First-principles data

Within DFT (r2SCAN), monoclinic Ge5SeS4 [C2/m] is found to have a formation energy per atom of -0.13 eV/atom.
Within DFT (r2SCAN), monoclinic Cu3O2F2 [P21/c] is found to have a mean Cu on-site force constant of 216 N/m, a mean O on-site force constant of 239 N/m and a mean F on-site force constant of 78 N/m.